| Crystal | Space group | System | Theory | Remark | Result |
|---|---|---|---|---|---|
| In<sub>4</sub>S<sub>3</sub>Sn | I4/mmm, #139 | - | PET-MAD-S 1.6 (machine-learned potential) | - | lowest optical phonon at the zone centre (negative if imaginary) -56.09 cm⁻¹ |
| ZrTiPd | P4/nmm | - | DFT-HSE06 | - | volume 17.9 Å³ per atom |
| K<sub>2</sub>Rb<sub>2</sub>SSe | P4mm, #99 | - | DFT-PBEsol | - | mean electronic relative permittivity 3.693; onset of strong absorption (10 per μm) 3.080 eV; reflectance at 589 nm 15.87 %; refractive index at 589 nm 2.323; extinction coefficient at 589 nm 0.047; refractive index at 193 nm 1.462 |
| Ca<sub>2</sub>NaOP | P4/mmm, #123 | - | PET-OMAD-S+D3(BJ) (machine-learned potential) | without LO-TO splitting | highest zone-center phonon frequency 528 cm⁻¹ |
| L10 CdPt | - | - | DFT-HSE06 | - | calculated band gap 0.00 eV |
| MgPb<sub>2</sub>SSe<sub>2</sub> | Imm2, #44 | - | PET-MAD-S 1.6 (machine-learned potential) | - | lowest optical phonon at the zone centre (negative if imaginary) 26.78 cm⁻¹ |
| BaLi<sub>2</sub>O<sub>4</sub>Ti | I-42m, #121 | - | LDA+U | - | calculated smallest direct gap 4.691 eV |
| TiCoNiAl | Pmmm | - | PET-OMat-S (machine-learned potential) | - | bulk modulus 155 GPa |
| HfInSSe | R3m, #160 | - | DFT-PBEsol | - | formation energy -1.05 eV per atom |
| Au<sub>5</sub>Cr | Cmmm, #65 | -2.25% biaxial strain in the (001) plane, other dimensions held | r2SCAN+rVV10 | - | net magnetic moment 0.00 μB per atom |
| CaCd<sub>2</sub>Rb<sub>2</sub>Te<sub>4</sub> | C2/m, #12 | - | MACE-MPA-0 (machine-learned potential) | without LO-TO splitting | highest zone-center phonon frequency 164 cm⁻¹ |
| Mo3Ir | Pm-3n | -2% uniaxial strain along [111] | HSE12 | - | volume 15.0 Å³ per atom |